Simulation summary

gaseous WCl5(py)⁻, triplet, anion of: pentachloro(pyridine)tungsten by PBE0-D3(BJ)//ωB97X-D3(BJ) (remark: the singlet is spin-contaminated, so the true gap is probably about twice this) => singlet–triplet splitting ΔE_ST (singlet minus triplet, no ZPE) 0.32 eV
gaseous Ni(OH)(hfac), name: (hexafluoroacetylacetonato)(hydroxo)nickel by ωB97M-V//ωB97X-D3(BJ) (remark: the singlet is spin-contaminated, so the true gap is probably about twice this) => singlet–triplet splitting ΔE_ST (singlet minus triplet, no ZPE) 0.45 eV
gaseous Mo(NCMe)2, name: bis(acetonitrile)molybdenum by r²SCAN-D4//ωB97X-D3(BJ) (remark: the singlet is spin-contaminated, so the true gap is probably about twice this) => singlet–triplet splitting ΔE_ST (singlet minus triplet, no ZPE) 0.25 eV
gaseous MnCp(CO)(N2), name: carbonyl(cyclopentadienyl)(dinitrogen)manganese by r²SCAN-D4//ωB97X-D3(BJ) (remark: the singlet is spin-contaminated, so the true gap may differ much; a ground state's spin is unsure) => singlet–triplet splitting ΔE_ST (singlet minus triplet, no ZPE) 0.25 eV